Computed values

[r2SCAN] amorphous InGaZnO4, Zn atom (bonded to 4 O; 3.82 Å from the defect) at an O vacancy (charge 0; the missing O was bonded to 1 In, 1 Ga and 2 Zn; nearest metals Ga at 1.5 Å, Zn at 1.7 Å, In at 2.3 Å, Zn at 2.6 Å and Zn at 3.3 Å) (remark: not checked against measurements; a learned potential made the glass; with the core hole its sign may differ): initial-state Zn 1s core-level binding energy shift relative to the Zn average in the defect-free film = 0.46 eV, initial-state Zn 1s core-level binding energy shift relative to the same atom in the defect-free structure = -0.01 eV